DFT results

* hydroxylated monoclinic-phase HfO2 (-111), OH site density 2.3 per nm² terminal plus 2.3 per nm² bridging, reaction (O)2Hf(C5H5)(NMe2)* + H2O → (O)2Hf(C5H5)(OH)* + HNMe2 (co-reactant's ligand exchange; following O-H* + HfCp(NMe2)3 → O-Hf(C5H5)(NMe2)2* + HNMe2 and then O-H* + O-Hf(C5H5)(NMe2)2* → (O)2Hf(C5H5)(NMe2)* + HNMe2; the grafted Hf is bonded to three O of the surface), lateral cell area of 1.31 nm²: RPBE//r2SCAN+rVV10 (remark: not checked against measurements) adsorption energy before reaction (negative if bound) -0.57 eV, E(separated products) − E(separated reactants) -1.48 eV, energy change from the separated reactants to the separated products, at the energetically preferred site found -1.38 eV, reaction energy ΔE, separated reactants → adsorbed products (before desorption) -1.42 eV, E_des (product) -0.06 eV
* O vacancy near the interface of amorphous Al2O3 on bixbyite In2O3(001), located in bixbyite-type In2O3 at a distance of 7.3 Å from interface 1: TASK (remark: one site in one model; shallow levels aren't counted) q_stable (EF = E_VBM of bixbyite In2O3) 2 e, most stable charge state for EF at the bixbyite In2O3 CBM 0.00 e
* MgO (Fm-3m), interstitial Ar, in the growth that favours it most, with chemical potentials relative to the elements of 0 eV for Ar: r2SCAN with HSE06 band edges (remark: a lower state may be missing; the guest may have taken a host atom's site; not checked against measurements) formation energy in the +2 charge state with the Fermi level at the valence band maximum 6.23 eV
* 2-atom Ru cluster on a free-standing MoS2 monolayer with 1/16 of the top-layer S atoms removed, most stable cluster geometry obtained, surface reaction not included: HSE06+D3(BJ)//r2SCAN+rVV10 (remark: the same calculation in r2SCAN+rVV10 missed its lab check; each separated part has a vacancy of its own; the program warned about an electronic state) energy gain per atom on clustering of isolated adatoms (positive if clustering is favourable) -0.86 eV, adatom detachment energy (one atom, final state an isolated adatom) -1.72 eV
* amorphous In-Ga-Zn oxide (In:Ga:Zn = 3:1:2), O atom (bonded to 1 In, 1 Ga and 2 Zn at 1.87 to 2.38 Å), defect-free, quenched sample 7: HSE06 on r2SCAN geometries (remark: such values missed their lab check; a learned potential made the glass) ¹⁷O quadrupole coupling constant (C_Q) 2.21 MHz
* hydroxylated α-Al2O3(0001) surface with 15.3 bridging OH groups per nm², N atom (in C4H13N2Si; bonded to 2 C and Si; accepting an H bond from O; one of 2 alike) of the adsorbed product of the step O-H* + SiH(NMe2)3 → O-SiH(NMe2)2* + HNMe2, adsorbate coverage of 0.73 per nm²: r2SCAN on r2SCAN+rVV10 geometries (remark: the product may have lower forms) ground-state Bader charge of N -1.52 e, q_Bader(N) with the core hole (hole charge included) -1.33 e, ΔN_Bader of the adsorbate (core-hole state minus ground state, overestimates charge transfer) 0.14
* silicon (Si), zinc–vacancy pair (V_{Si}–Zn_{Si}), net magnetization 1 μB (q = -1), 2 μB (q = -2), metastable geometry for q = -2: HISS (remark: it has rearranged away from the named sites; the spin is unsure; one vibration describes it poorly; such values missed their lab check) electron–phonon coupling strength (Huang–Rhys factor) in charge state -1, from the geometry of charge state -2 11, effective mode energy in charge state -1, one-dimensional -1/-2 configuration coordinate 10 meV, electron–phonon coupling strength (Huang–Rhys factor) in charge state -2, from the geometry of charge state -1 20, effective mode energy in charge state -2, one-dimensional -1/-2 configuration coordinate 11 meV, FWHM at 0 K of the luminescence from electron capture by a centre of charge -1 0.03 eV
* atomic H adsorbed on Al-terminated RuAl(100) precovered with 7.4 Al per nm², lateral cell area: 1.07 nm²: RPBE//rev-vdW-DF2 (remark: the same calculation in rev-vdW-DF2 missed its lab check on clean surfaces) formation energy E_f with respect to gaseous H2 0.17 eV, change in adsorption energy relative to the clean surface (positive = weaker binding) 0.34 eV
* SiF3I on the Si-terminated C49-TiSi2(021) surface (a < c < b): r2SCAN+rVV10//rev-vdW-DF2 (remark: the same calculation in rev-vdW-DF2 missed its lab check) chemisorption or physisorption energy (negative if bound) -0.33 eV, formation energy referenced to gas-phase HF, SiH4, HI and H2 -5.07 eV
* Si–O bond-breaking reaction of water with Si(OSiH3)F2-OSiH3 (a cluster mimicking SiO2) promoted by H2PO4⁻(aq), associative attack at 1 molar etchant, with 3 more water molecules included explicitly: ωB97M-V/SMD//B3LYP-D4 (remark: this method missed its lab check) ΔE_elec of the adduct intermediate Int3 vs. separated reactants -29.3 kJ mol⁻¹, electronic energy of the fourth transition structure (breaking of the Si–O bond) measured from the reactants at infinite separation -24.4 kJ mol⁻¹, electronic energy of the exit-channel complex relative to the separated-reactant asymptote -34.2 kJ mol⁻¹
* gas-phase ion-pair formation e⁻ + InCl2(OtBu) → InCl(OtBu)⁺ + Cl⁻ + e⁻: ωB97M-V//ωB97X-D3(BJ) (remark: not checked against measurements) thermodynamic threshold energy at 0 K 7.57 eV
* c-indium(III) oxide, interstitial hydrogen atom, defects of charge +1 at 1×10²⁰ cm⁻³, 300 K, single-mode relaxation time approximation, no scattering by free electrons or holes: HSE06 (partly with r2SCAN force constants) + T-matrix and Boltzmann transport (remark: the same calculation in r2SCAN missed its lab check on dopants that give free carriers; the defect's scattering is probably a little low) upper cutoff frequency for 50% of the cumulative phonon thermal conductivity 1.5 THz, MFP below which phonons contribute 50% of the lattice thermal conductivity 130 nm
* one Ir atom on free-standing pristine hexagonal bilayer SiO2: HSE06+rVV10 on r2SCAN+rVV10 geometries (remark: the same calculation in r2SCAN+rVV10 missed its lab check; the top is a crossing of two electronic states) penetration transition-state energy vs. free atom 0.26 eV
* clean (10-10) facet of wurtzite-structure ZnO, reaction Zn* + GeCl4(g) → [1 Ge in Zn's place, with 2 Cl adsorbed]* + ZnCl2(g) at a top Zn atom (originally bonded to 3 O), A = 1.34 nm² per surface cell: ωB97M-V//r2SCAN+rVV10 (remark: not checked against measurements) energy of reaction for the conversion -1.96 eV
* cubic boron arsenide (F-43m), tantalum substituting for boron: G0W0 from r2SCAN + r2SCAN relaxation energies (remark: spin-orbit coupling matters here, and is left out; less sure for a partly filled d or f shell; not converged with the cell's size; not checked against measurements) charge-state transition level (+/0) referenced to the VBM 1.01 eV, acceptor ionization energy (0/-) 1.32 eV
* B-covered Mo(110) surface (atomic B adlayer), lateral cell area: 1.12 nm²: rev-vdW-DF2 (remark: lies above a mixture of thinner and denser layers in rev-vdW-DF2) average formation energy per adsorbed species at 2.7 per square nanometre, relative to BH3 and H2 in the gas phase -1.30 eV, average formation energy per adsorbed species at 8.0 per square nanometre, relative to BH3 and H2 in the gas phase -1.42 eV, average formation energy per adsorbed species at 14.3 per square nanometre, relative to BH3 and H2 in the gas phase -1.41 eV, average formation energy per adsorbed species at 16.9 per square nanometre, relative to BH3 and H2 in the gas phase -1.39 eV
* bare β-Ga2O3(010), reaction Ga(HCOO)3* + 3 H* (on O) → Ga vacancy holding 3 H + Ga(HCOO)3(g) at a top Ga atom (originally bonded to 3 O), 1.37 nm² cell: RPBE//r2SCAN+rVV10 (remark: not checked against measurements; a state may be metastable; the surface is metastable, as it has a lower form) E_des of the etch product 2.22 eV
* initially bare TiN(100), after adsorbing 11.2 Cl per nm², removal of one surface atom as TiCl(g), 0.71 nm² cell: r2SCAN+rVV10 (remark: not checked against measurements; a rebuilt layer, which a real surface needn't reach; an upper bound) removal energy at the easiest site found, with any ligands taken from the surface 6.71 eV
* tetragonal Pt2CuIn (P4/mmm), (101) single crystal, transport along [010], fully diffuse surface scattering (p = 0): r2SCAN + a Boltzmann size-effect model (remark: not checked against measurements; its bulk resistivity comes from a calculation that missed its lab check) electrical resistivity as a 5 nm thin film at 295 K 25.5 μΩ-cm, electrical resistivity as a 10 nm thin film at 295 K 17.9 μΩ-cm, electrical resistivity as a 20 nm thin film at 295 K 13.5 μΩ-cm
* zinc-blende SiC (3C, F-43m) with 3.7% N substitution on the C sublattice (1.8×10²¹ dopants/cm³), periodically repeated neutral dopants, lattice constants fixed at the undoped r2SCAN values, no SOC: TASK on r2SCAN geometries (remark: not checked against measurements) ratio of doped to pristine band group velocity at the Fermi level, with supercell folding corrected for 0.99, retained spectral weight (unfolded band, Fermi surface) 96 %, N-projected weight of the band at EF 2.6 %, contribution of the replaced host atom to the band at the Fermi surface before doping 1.1 %
* InGaZnO4 (amorphous, low density, 4.75 g/cm³), O atom (bonded to 1 In, 1 Ga and 1 Zn at 1.82 to 2.05 Å), undefected host, quenched structure no. 6: HSE06 on r2SCAN geometries (remark: such values missed their lab check; a learned potential made the glass) ¹⁷O quadrupole coupling constant (C_Q) 4.61 MHz
* bixbyite scandia, tin substituting for scandium, Wyckoff 8a site, 6-fold coordinated by O, mean neighbour distance 2.12 Å: DFT-HSE06 (remark: this method missed its lab check) most positive stable charge 1 e, lowest stable charge state -1 e
* the reaction CH2CN* → CHCN* + H* on Si-terminated NiSi2(111): harmonic transition-state theory on r2SCAN+rVV10//rev-vdW-DF2 (remark: the same calculation in rev-vdW-DF2 missed its lab check on barriers) lg(k_fwd/s⁻¹) at 200 °C 0.8, lg(k_fwd/s⁻¹) at 300 °C 2.9, lg(k_fwd/s⁻¹) at 400 °C 4.4, log10 of the backward rate constant in site⁻¹ s⁻¹ at 300 °C and unit coverages 4.2
* A15 trivanadium silicide: RPBE//rev-vdW-DF2 ΔfH at T = 298 K within the harmonic approximation -0.453 eV per atom
* bare Ru(0001), reaction HfCp(NMe2)3 → C11H22HfN3* + H* (by C-H scission; HfCp(NMe2)3 = (cyclopentadienyl)tris(dimethylamido)hafnium) at a full inhibitor layer of methanethiol (bound by MeSH → CH3S* + ½ H2; 6.3 per nm²), 1.57 nm² cell: rev-vdW-DF2//r2SCAN+rVV10 (remark: not checked against measurements; a product has no bond to the surface, and might desorb; the inhibitors move aside, over an unknown barrier) ΔE, separated reactants → adsorbed products 0.95 eV
* electron-attachment-induced fragmentation of vapor-phase BClBr2 into BBr2⁻ and neutral Cl: ωB97M-V//ωB97X-D3(BJ) (remark: not checked against measurements) thermodynamic threshold energy at 0 K 3.43 eV
* indium(III) phosphide (InP), germanium substituting for phosphorus, q = -1, defect density 1×10²⁰ cm⁻³, without phonon-carrier scattering: HSE06 (partly with r2SCAN force constants) + T-matrix and Boltzmann transport (remark: the same calculation in r2SCAN missed its lab check on dopants that give free carriers; the defect's scattering is probably a little low) average phonon-defect relaxation rate 1/τ at 0.5 THz, force-constant change only 0.0053 ns⁻¹, average phonon-defect relaxation rate 1/τ at 1 THz, force-constant change only 0.12 ns⁻¹, average phonon-defect relaxation rate 1/τ at 1.5 THz, force-constant change only 2.0 ns⁻¹, average phonon-defect relaxation rate 1/τ at 2 THz, force-constant change only 25 ns⁻¹, average phonon-defect relaxation rate 1/τ at 3 THz, force-constant change only 24 ns⁻¹
* the gas-phase dissociation GaHEt⁺ → GaH + C2H5⁺: ωB97M-V//ωB97X-D3(BJ) (remark: not checked against measurements) dissociation energy at 0 K 2.92 eV
* dissociation step *Rh(CH2CHCH2)3 → *Rh(CH2CHCH2)2 + *CH2CHCH2 on H/Rh(111) with 12.7 H atoms per nm² already on the surface, lateral cell area: 1.57 nm²: harmonic transition-state theory on RPBE//rev-vdW-DF2 (remark: DFT didn't follow the whole path; may be too fast, as any rise to the separated fragments isn't counted; the reactant is unbound in this method, so this means little) lg(k_fwd/s⁻¹) at 200 °C 8.3, lg(k_fwd/s⁻¹) at 300 °C 9.1, lg(k_fwd/s⁻¹) at 400 °C 9.6
* amorphous multicomponent oxide with In, Ga and Zn cations in a mole ratio of 4:2:3, O atom (bonded to 1 Ga and 2 Zn; 3.97 Å from the defect) at interstitial H (charge -1; as H on metal; nearest metals Zn at 1.8 Å, In at 1.9 Å, Zn at 3.0 Å, Zn at 3.1 Å and In at 3.2 Å): HSE06 on r2SCAN geometries (remark: such values missed their lab check; a learned potential made the glass; usually not the lowest form at this charge; the sign means little, as η is near 1) ¹⁷O quadrupole coupling constant (C_Q) -4.43 MHz
* cubic nickel monoaluminide (NiAl) (Pm-3m), isolated 1.21 nm thick (110) slab, 6 atomic planes, ordered array of 8.6 Cl adatoms per nm² on the upper surface, at 300 K, current flow in the [1-10] direction: RPBE on rescaled r2SCAN geometries (remark: not checked against measurements; the adsorbed atoms are so close that they probably repel and overlap) conductance per unit width in the ballistic limit (Fermi energy shifted by -0.2 eV) 9.47 G₀/nm, conductance per unit width in the ballistic limit (Fermi energy shifted by -0.1 eV) 9.81 G₀/nm, conductance per unit width in the ballistic limit (Fermi energy shifted by +0.1 eV) 11.4 G₀/nm, conductance per unit width in the ballistic limit (Fermi energy shifted by +0.2 eV) 11.2 G₀/nm
* monoclinic zirconium dioxide (P21/c), antimony substituting for zirconium, q = +1: DFT-HSE06 on-site spring constant k_min of antimony in the most compliant direction 27.4 eV/Å², middle eigenvalue of the on-site force-constant matrix of Sb 35.9 eV/Å², largest eigenvalue of the on-site force-constant matrix of Sb 36.8 eV/Å²